Task: estimate the GFN1-xTB (tight binding) result for Ga5P4As in I-4, no. 82.
Answer: incompressibility 67 GPa

Q: What does DFT-PBEsol give for GaIn3Ag4O8 in P-3m1, no. 164?
A: The incompressibility is 129 GPa.

Q: What does SevenNet-0 (machine-learned potential) give for NbTa3Li4O12 in Im-3m, no. 229?
A: The incompressibility is 195 GPa.

Q: What does PET-OMAD-S (machine-learned potential) give for PdCa3As4 in Immm, no. 71?
A: The incompressibility is 59 GPa.

Q: What does rVV10 give for Sb2S2Se in R-3m, no. 166?
A: The incompressibility is 39 GPa.

Task: estimate the DFT-PBEsol result for HgCaF4 in P4/mmm, no. 123 (1/1 superlattice).
Answer: incompressibility 94 GPa

Task: estimate the PET-OMat-S (machine-learned potential) result for ReCu4In in F-43m.
Answer: incompressibility 156 GPa

Task: estimate the PET-OMat-S (machine-learned potential) result for Sc2Zn3O6 in R3m, no. 160.
Answer: incompressibility 141 GPa

Task: estimate the DFT-PBEsol result for WTa4N5 in P-6m2, no. 187.
Answer: incompressibility 371 GPa

Task: estimate the DFT-PBEsol result for Zn2CdSe2S in Cc, no. 9.
Answer: incompressibility 64 GPa

Q: What does HISS give for Mg4GeSe5 in I4/m, no. 87?
A: The incompressibility is 68 GPa.

Q: What does rVV10 give for VMoS3Se in P3m1, no. 156?
A: The incompressibility is 53 GPa.

Task: estimate the MACE-MPA-0 (machine-learned potential) result for Na2PdPtP2S8 in Fmmm.
Answer: incompressibility 27 GPa

Q: What does DFT-PBEsol give for Be2HgZnSe4 in P3m1?
A: The incompressibility is 64 GPa.

Task: estimate the DFT-PBEsol result for Mg3TeS2 in Cmc2_1, no. 36.
Answer: incompressibility 50 GPa

Task: estimate the DFT-PBEsol result for Pb3Co2Mn in Cmmm, no. 65.
Answer: incompressibility 97 GPa

Task: estimate the Stillinger-Weber (force field) result for Zn3CdSe2STe in Cm, no. 8.
Answer: incompressibility 73 GPa

Task: estimate the PET-MAD-S 1.6 (machine-learned potential) result for Mo2GeSi3 in Amm2, no. 38.
Answer: incompressibility 184 GPa

Task: estimate the PET-OMat-S (machine-learned potential) result for Hg4Se2STe in Pm, no. 6.
Answer: incompressibility 40 GPa

Q: What does PET-OMAD-S (machine-learned potential) give for LiYSTe in R-3m, no. 166?
A: The incompressibility is 48 GPa.

Task: estimate the SevenNet-l3i5+D3(BJ) (machine-learned potential) result for SnSc2Si3O11 in P1, no. 1.
Answer: incompressibility 45 GPa

Task: estimate the DFT-r2SCAN result for AgPt2Pd2La in Imm2, no. 44.
Answer: incompressibility 148 GPa

Q: What does DFT-PBEsol give for Pd3Ir3GeSi2 in P-6?
A: The incompressibility is 232 GPa.

Task: estimate the DFT-PBEsol result for Ge3SeTe2 in Immm, no. 71.
Answer: incompressibility 59 GPa

Q: What does DFT-PBEsol give for InSc2Y3N6 in P2/m, no. 10?
A: The incompressibility is 179 GPa.

Q: What does DFT-PBEsol give for TaLaCa2Se6 in R-3, no. 148?
A: The incompressibility is 54 GPa.

Task: estimate the DFT-PBEsol result for Au4PdSc in C2/m, no. 12.
Answer: incompressibility 164 GPa

Q: What does DFT-PBEsol give for Zr2Rh3Si in R-3m?
A: The incompressibility is 210 GPa.

Q: What does PET-OMAD-S (machine-learned potential) give for InZnMg in P-62m, no. 189?
A: The incompressibility is 52 GPa.

Task: estimate the DFT-PBEsol result for Cu4YLa in F-43m, no. 216.
Answer: incompressibility 89 GPa

Q: What does DFT-HSE06 give for PdFrH in Cmcm, no. 63?
A: The incompressibility is 16 GPa.

Task: estimate the DFT-PBEsol result for lanthanum monogermanide (LaGe) in Pnma, no. 62.
Answer: incompressibility 71 GPa